Computed values

The (101) surface of TiV3 (P4/nmm) (8.7 Å film) was studied in vdW-DF-C09, where its density of states within about 0.2 eV of the Fermi level equals 1.394 states/eV per atom.

Within HSE06, the (11-20) facet of Ti4GaSn (P-6m2, #187) (4.6 Å film) is found to have a density of states within about 0.2 eV of the Fermi level of 0.789 states/eV per atom.

Within v2-sregTM, WCr (Pm-3m, #221) is found to have a density of states within about 0.2 eV of the Fermi level of 0.538 states/eV per atom and a mean Fermi velocity of 4.580 10⁵ m/s.

The (11-20) surface of HfTiNi2 (R-3m) (4.1 Å film) was studied in HSE06, where its density of states within about 0.2 eV of the Fermi level equals 0.579 states/eV per atom.

Within HISS, the (001) facet of Ni4Al (I4/m, #87) (3.5 Å film) is found to have a density of states within about 0.2 eV of the Fermi level of 0.595 states/eV per atom.

Within MS1, an isolated sheet of Hf3TaSe4Te4 (Cm, #8) (1 layer) is found to have a density of states within about 0.2 eV of the Fermi level of 0.392 states/eV per atom.

Within HSE06, a thin film exposing the (10-10) face of TiNbNi2Zn2 (about 15 Å thick, with Pd for the outermost Ni) is found to have a density of states within about 0.2 eV of the Fermi level of 0.473 states/eV per atom.

The (100) facet of SrPtAl2Si (I4mm, #107) (8.4 Å film) was studied in SCAN+rVV10, where its density of states within about 0.2 eV of the Fermi level equals 0.307 states/eV per atom.

Within PBEsol, a (001) film of VFe2Pt2 (about 8 Å thick ({110} on the underlying tetragonal axes), with Pd for the outermost Pt) (remark: doubtful) is found to have a density of states within about 0.2 eV of the Fermi level of 1.010 states/eV per atom, a spin polarisation near the Fermi level of -36.37 % and a largest spin moment on one atom of 2.713 μB.

Sc4Rh3Cu (P4/mmm, #123) was studied in BEEF-vdW, where its density of states within about 0.2 eV of the Fermi level equals 0.450 states/eV per atom.

Within r²SCAN, the (110) facet of Y3Zn2Ga (P4/mmm, #123) (5.0 Å film) is found to have a density of states within about 0.2 eV of the Fermi level of 1.233 states/eV per atom.

The (100) facet of Ni3Ge (I4/mmm, #139) (5.4 Å film) was studied in WC, where its density of states within about 0.2 eV of the Fermi level equals 1.200 states/eV per atom.